DFT results

YNiPt (space group P-62m); r2SCAN; average Bader volume per Y atom: 14.3 Å^3; average Bader volume per Ni atom: 15.1 Å^3; average Bader volume per Pt atom: 22.9 Å^3
Zr4Cr2Ge5 (space group Ibam); r2SCAN; average Bader volume per Zr atom: 15.1 Å^3; average Bader volume per Cr atom: 12.5 Å^3; average Bader volume per Ge atom: 21.8 Å^3
Ba2AuIn3Al4 (space group P-4m2); r2SCAN; ε″ (interband, 3 eV): 16; ε″ (interband, 5 eV): 4.8
Ca5MgCu (space group No. 123); r2SCAN; Drude plasma frequency: 2.99 eV; v_F,rms: 3.28 ×10⁵ m/s; ρ_0 × λ: 20.9 ×10⁻¹⁶ Ω m²; lowest Drude plasma frequency: 2.47 eV; ħω_p (max): 3.22 eV; ρλ product along the best axis: 19.4 ×10⁻¹⁶ Ω m²
Sr2PH (space group P21/c); r2SCAN shifted to the HSE06 gap; principal refractive index at 589 nm (axis inclined 6° to c): 2.69; refractive index at 589 nm for light polarized along b: 2.70; refractive index (589 nm, nearly ⊥ bc plane): 2.77
AgCm3SnS7 (space group No. 173); r2SCAN; depth of the other spin channel's band edge below the valence band maximum: 0.10 eV; opposite-spin CBM relative to the overall CBM: 0.04 eV
Sr2MgReO6 (space group No. 87); r2SCAN; average interband ε₂ between 800 and 2500 nm: 0.28
ZrPd4Sb (space group No. 65); r2SCAN; ε″ (interband, 0.5 eV): 13; ε″ (interband, 0.75 eV): 18; ε″ (interband, 1 eV): 19; ε″ (interband, 1.25 eV): 15; ε″ (interband, 1.5 eV): 19; ε″ (interband, 2 eV): 21
VCr3 (space group Fm-3m); r2SCAN; saturation magnetization: 0.11 T; spin polarization ratio at the Fermi level: -57 %
Ga (space group Cmcm); r2SCAN; stiffness coefficient c11: 100 GPa; stiffness coefficient c12: 47.0 GPa; stiffness coefficient c13: 45.0 GPa; stiffness coefficient c22: 103 GPa; stiffness coefficient c23: 47.8 GPa; stiffness coefficient c33: 80.5 GPa
SrAg2Al5 (space group Immm); r2SCAN; shortest Ag–Al bond length: 2.54 Å; shortest Sr–Ag bond length: 3.28 Å
Y4CuGa3 (space group No. 123); r2SCAN; absorption cross section per particle volume (C_abs/V) for a small sphere immersed in water, 400 to 700 nm: 14 μm²/μm³; absorption cross section per particle volume (C_abs/V) for a small sphere immersed in water, 700 to 1350 nm: 3.7 μm²/μm³